According to r²SCAN+rVV10, Cu₃VSe₄ (copper vanadium selenide) (P-43m) has a shear modulus G of 25 GPa and a Young's modulus of 62 GPa.